Calculated properties

r2SCAN meta-GGA predicts that H in hcp Ru at the symmetric tilt grain boundary with boundary plane (11-22) and rotation axis [1-100] (one solute atom per 0.95 nm²) (remark: this method missed its lab check) has a segregation energy from an interstitial site in bulk Ru (negative if bound) (most stable site) of -0.10 eV.
RPBE gives C at the Ru(0001)/N-terminated WC-type TaN(0001) coincidence interface (one solute atom per 1.01 nm², matched at 16:13 surface cells, rotated by 13.9°, TaN strained by 2.2% and 2.2%) (remark: not checked against measurements; an idealized interface, with no sites tried inside the TaN) a segregation energy from an interstitial site in bulk Ru (negative if bound) (most stable site) of -0.53 eV.
r2SCAN meta-GGA gives O at the coincidence interface of Ru(0001) with bcc Ta(110) (one solute atom per 0.76 nm², matched at 6:5 surface cells, rotated by 19.5°, Ta strained by 0.2% and -1.8%) (remark: not checked against measurements; an idealized interface, with no sites tried inside the Ta) a segregation energy from an interstitial site in bulk Ru (negative if bound) (most stable site) of -4.77 eV.
RPBE predicts that C at the coincidence interface of Ru(0001) with TiN(001) (one solute atom per 1.01 nm², matched at 16:11 surface cells, rotated by 4.3°, TiN strained by 3.1% and -0.2%) (remark: not checked against measurements; an idealized interface, with no sites tried inside the TiN) has a segregation energy from an interstitial site in bulk Ru (negative if bound) (most stable site) of -0.83 eV.